DFT results

Calculations on Hf1 Hg6 Mg1 [P-6m2, #187] (uniaxial strain ε = -1.5% along [0001]) with DFT-PBE yield a density of states N(E) averaged over approximately E_F ± 0.2 eV of 0.499 states/eV per atom, an energy relative to the unstrained structure of 0.597 meV per atom and a tension-positive uniaxial stress of -0.628 GPa. Calculations on ordered W0.5Mo0.5O3 [P21/m, #11] (uniaxial strain ε = -2% along [001]) with rev-vdW-DF2 yield a V/N of 13 Å³ per atom. With DFT-r2SCAN, we obtain for RhIrNiAl [R3m] a density of states N(E) averaged over approximately E_F ± 0.2 eV of 1.283 states/eV per atom. With DFT-PBEsol, we obtain for wurtzite GaP [P63mc, #186] (+1.8% shear deformation between [0001] and [11-20]) a lowest zone-center optical phonon frequency (negative if imaginary) of 74.53 cm-1. Calculations on N3 Nb2 V1 [Immm, #71] with BLYP yield a total magnetic moment per atom of 0.2 μB/atom. With DFT-PBE, we obtain for layered perovskite LiLaTiO4 (biaxial ε_∥ = -0.75%, (001) plane) an energy relative to the unstrained structure of 0.643 meV per atom and an avg. in-plane stress (+ = tension) of -1.040 GPa. With PW91, we obtain for C1 Hf1 N1 W1 [P3m1, #156] (uniaxial strain ε = +1.5% along [0001]) a density of states N(E) averaged over approximately E_F ± 0.2 eV of 0.381 states/eV per atom and an average electron speed at the Fermi level of 3.579 10⁵ m/s. Calculations on O3 Pd1 Sr2 [Immm, #71] with DFT-r2SCAN (remark: without LO-TO splitting) yield a highest Γ-point phonon frequency of 628 cm-1.